| formula | case | method | remark | result |
|---|---|---|---|---|
| Ba-doped SrTiO3 perovskite (3 Ba replacing Sr per 4 f.u.) | lowest arrangement found, (111) film at 0% biaxial strain, space group Pm, pseudocubic axes a ≤ b ≤ c, single domain at 0 K and fixed strain | PBEsol | the same calculation in r2SCAN+rVV10 missed its lab check; for one orientation of the dopants; seems to include a switch that may be irreversible; the cell is polar, so this may be a frozen ferroelectric's response; omits the quantum motion that keeps real SrTiO3 non-polar | ΔD/(ε0 ΔE) normal to the film between E = ±1 MV/cm 186; out-of-plane polarization change ΔP⊥ under a field of 1 MV/cm applied in the stiffer sense 7.84 μC/cm²; out-of-plane Wst at 1 MV/cm (stiffer field polarity) 3.93 J/cm³ |
| perovskite SrTiO3 with 1 La for Sr and 1 Al for Ti in 4 formula units | lowest arrangement found, (111) film at +2% biaxial strain, space group P1 | r2SCAN+rVV10 | not checked against measurements; for one orientation of the dopants | total-energy difference (strained minus stress-free cell) 54.2 meV per formula unit; ½(σ11 + σ22) in the film plane (positive when tensile) 7.3 GPa |
| the reaction CHC(O)CC(C)O* + O* → CC(O)CC(C)O* + OH* on Mo(321) | - | rev-vdW-DF2 | not checked against measurements | reaction energy at infinite separation of the adsorbed species 0.86 eV |
| decomposition of surface-bound SiHCH3 to surface-bound CH3 and SiH on silicon-terminated NbSi2(10-12) | - | rev-vdW-DF2 | not checked against measurements | reaction energy at infinite separation of the adsorbed species -0.14 eV |
| gas-phase dissociative ionization e⁻ + BaMe2 → BaMe⁺ + CH3 + 2 e⁻ | - | r2SCAN-D4//ωB97X-D3(BJ) | not checked against measurements | 0 K thermochemical limit for the reaction 6.48 eV |
| TiSi(210) surface reaction SiH3* → SiH2* + H* (Si-terminated slab, cell edges b < c < a) | - | rev-vdW-DF2 | this method missed its lab check | forward activation barrier from the adsorbed reactant 0.23 eV |
| zinc–strontium neutral-atom pair in isolation | lowest electronic state found, relative to the separate atoms | scalar-relativistic r2SCAN | not checked against measurements | potential energy of interaction with the atoms 3.25 Å apart -0.026 eV; potential energy of interaction with the atoms 3.5 Å apart -0.100 eV |
| rhombohedral InGaZnO4 (R3m) with F substituting for 2.78% of the O (1.4×10²¹ dopants per cm³) | crystal with Ga and Zn in separate layers, periodic array of neutral dopants, site beside 1 Ga and 3 Zn, at the undoped r2SCAN lattice, site symmetry m, no spin-orbit coupling | HSE06 on r2SCAN geometries | not checked against measurements | calculated band gap of the pristine host 2.995 eV |
| alpha-quartz silica | Al–F defect pair (Al(Si)–F(i)), charge -1, spin 1/2, about C1 symmetry, nucleus: Si with 4 O at 1.63 to 1.70 Å and 1 F at 1.75 Å, 1.7 Å from the atom with the most spin | PBEsol on HSE06 geometries | the isotropic part lacks core polarization | isotropic part of the ²⁹Si hyperfine tensor 23.1 MHz; ²⁹Si anisotropic HFCC A_aniso (A∥ = A_iso + 2A_aniso) -1.09 MHz |
| hydroxylated monoclinic HfO2(001), with 7.6 bridging OH per nm² | reaction O-H* + ZnEt2 → O-ZnEt* + C2H6 (first ligand exchange), 1.06 nm² cell | HSE06-D3(BJ)//r2SCAN+rVV10 | not checked against measurements | adsorption energy before reaction, E(adsorbed) − E(separated) -1.20 eV; reaction energy with both reactants and products at infinite separation -2.12 eV; reaction energy from separated reactants to adsorbed products, before desorption -2.51 eV; energy required to desorb the gaseous product 0.39 eV |
| Si(100)-(2×1), with one H on each dimer atom | etch step H2O2(g) → H2O (near the surface, with no covalent bond to it) + O (on the site's own Si and its neighbour Si), with the surface's Si-Si (the named bond) parted (the first reaction of H2O2 near the Si-Si dimer bond of (*Si)2(*SiH)Si(OH)), 1.18 nm² cell | transition-state theory on r2SCAN+rVV10 | this method missed its lab check on barriers; another bond may react more easily | log10 of the gas-surface reaction rate per open site in s⁻¹ at 1 Torr and 25 °C, gas phase as the initial state -2.3; log10 of the gas-surface reaction rate per open site in s⁻¹ at 1 Torr and 250 °C, gas phase as the initial state -0.7; log10 of the gas-surface reaction rate per open site in s⁻¹ at 1 Torr and 600 °C, gas phase as the initial state 0.4; log10 of the surface reaction rate constant in s⁻¹ at 25 °C, from the adsorbed state 2.0; log10 of the surface reaction rate constant in s⁻¹ at 250 °C, from the adsorbed state 6.2; log10 of the surface reaction rate constant in s⁻¹ at 600 °C, from the adsorbed state 8.4 |
| amorphous Ga-Zn-O with Ga:Zn = 1:2 | O atom (bonded to 1 Ga and 2 Zn at 1.80 to 1.94 Å) (the higher in coupling of 2 such), defect-free, quenched sample 2 | HSE06 on r2SCAN geometries | such values missed their lab check; a learned potential made the glass | ¹⁷O quadrupolar coupling constant C_Q 5.44 MHz |